Within r²SCAN, an O atom (bonded to 1 In, 2 Ga and 1 Zn; to 1 In and 2 Ga without the defect; 3.67 Å from the defect) at an O vacancy holding one H (charge -1; as H on metal; the missing O was bonded to 1 In, 1 Ga and 2 Zn; nearest metals Ga at 1.9 Å, Zn at 2.1 Å, In at 2.3 Å, Ga at 2.4 Å and Zn at 2.5 Å) in a-InGaZnO$_{4}$ obtained at a quenching rate of 270 K ps⁻¹ (remark: not checked against measurements; a learned potential made the glass; metals trap two of the electrons, and in HSE06 such forms are almost never as stable as charge +1; without the cell's charged background, about 0.2 eV higher per unit of positive charge; with the core hole its sign may differ) is found to have an initial-state O 1s binding-energy shift (relative to its element's mean in the defect-free film) of 0.25 eV and an initial-state O 1s binding-energy shift (relative to the same atom without the defect) of 0.26 eV.

the gas-phase ion-pair formation e⁻ + GeMeF2 → GeMeF⁺ + F⁻ + e⁻ was studied in B2GP-PLYP-D3(BJ)//ωB97X-D3(BJ) (remark: not checked against measurements), where its thermochemical threshold energy at 0 K equals 9.51 eV.

Cu on Ti's site in TiSi (Pnma) was studied in LAK + defect scattering theory (remark: not checked against measurements; only the initial slope, as a whole at.% may add far less), where its residual resistivity in the dilute limit (averaged over directions) equals 122 μΩ cm per at.%.

Within ωB97X-D3(BJ), the reaction RhCl(CO)$_{2}$(g) + SiH$_{3}$N(CH$_{3}$)$_{2}$(g) → Rh(N(CH$_{3}$)$_{2}$)(CO)$_{2}$(g) + SiH$_{3}$Cl(g) (ligand exchange) is found to have a Rh-Cl distance (reacting bond in the first reactant) of 2.24 Å, a Rh-Cl Mayer bond order (reacting bond in the first reactant) of 0.84, a Hirshfeld charge on the Rh in the first reactant of 0.27 e, a Si-N distance (reacting bond in the second reactant) of 1.72 Å, a Si-N Mayer bond order (reacting bond in the second reactant) of 1.11 and a Hirshfeld charge on the Si in the second reactant of 0.34 e.

Within PBEsol, the band of the C-H stretch of CH bonded to two C and Ru (4 modes per cell) at the reacting site after the step O-H* + Ru(EtCp)(dmpd) → O-Ru(EtCp)* + Hdmpd (dmpd = 2,4-dimethylpentadienyl) on OH-terminated α-cristobalite SiO$_{2}$(101) with 4.9 single Si-OH groups per nm² (slab model with a cell area of 1.6 nm²) (remark: such values missed their lab check in r2SCAN+rVV10; the product may have lower forms) is found to have a harmonic wavenumber (intensity-weighted mean) of 3122 cm-1.

Nitrogen on an arsenic site at an antiphase domain boundary lying on (110) in GaAs (F$\bar{4}$3m) (after a lateral shift from the ideal structure, charge state 0) was studied in r2SCAN (VASP), where its relaxation volume (far from the fault) equals -28.6 Å³.

Within r²SCAN, Y,Ta-codoped polar orthorhombic ZrO$_{2}$ (Pca2₁) with 6.25% Y and 6.25% Ta on the cation sites ((001) film, -2% biaxial strain, one Zr$_{28}$Y$_{2}$Ta$_{2}$O$_{64}$ SQS) (remark: not checked against measurements) is found to have a lattice constant a of 5.184 Å, a lattice constant b of 4.978 Å and a lattice constant c of 5.173 Å.

the Ti_Si substitutional defect at the (110) twin boundary in MnP-type NiSi (1 solute atom per 0.68 nm²) was studied in PBEsol (remark: not checked against measurements), where its segregation energy from a substitutional site in bulk NiSi (negative if bound) (most stable site) equals -0.93 eV.